Q: What does rev-vdW-DF2 give for H2O2 on the (111) surface of platinum (remark: some starts fell apart, so it may be short-lived)?
A: The shortest O–Pt bond length between adsorbate and surface is 2.32 Å, the longest O-H bond length in the adsorbate is 1.00 Å and the r(O–O) within the adsorbate is 1.47 Å.